compound, symmetry, theory, remark, theoretical energy gap [eV]
C₂Re₃Tc, Pmn2₁, DFT-r2SCAN, -, 0.00
O₆Tl₂W, Pbcn, DFT-HSE06, -, 1.65
H₈Mn₃O₁₂Pt, P1̄, DFT-HSE06, -, 2.32
NaNdO₂, I4₁/amd, DFT-HSE06, 4f levels left out, 4.93
Ir₃O₈Sr₂, C2/m, DFT-HSE06, -, 1.43
VW₄, I4/mmm, DFT-r2SCAN, -, 0.00
ordered In₀.₅Ga₀.₅Te, P6₃mc, DFT-HSE06, -, 1.30
O₁₆SiV₃Y₄, P4̄m2, r2SCAN+U, -, 0.17
O₈W₃Zr, P6₃mc, DFT-HSE06, -, 2.00
Zn4ReN5, I-4, DFT-HSE06, -, 2.53
As₂Cd₂SSr₂, R3̄m, DFT-HSE06, -, 1.61
ordered In₀.₈₇₅Al₀.₁₂₅P, F4̄3m, evGW0, -, 1.80
ordered Rb₀.₅Na₀.₅Tl₃Sr₆O₈, P3m1, r2SCAN+rVV10, -, 2.21
Cu₃Ga₂IrO₆, C2/m, DFT-r2SCAN, -, 1.23
HO₂Tl, R3m, DFT-HSE06, -, 1.76
B₂Cd₂O₅, P1̄, DFT-HSE06, -, 4.36